Calculated properties

Task: estimate the r2SCAN on HSE06 geometries result for La on Hf's site next to interstitial Cu in monoclinic HfO2 (P21/c) (charge -1, spin 1/2, about C1 symmetry, nucleus: Cu with 3 O at 1.94 to 2.23 Å and 4 Hf at 2.59 to 2.77 Å, part of the defect and with the most spin) (remark: not checked against measurements; this charge is never the stable one).
Answer: ⁶³Cu NQCC (eQV_zz/h) -48.8 MHz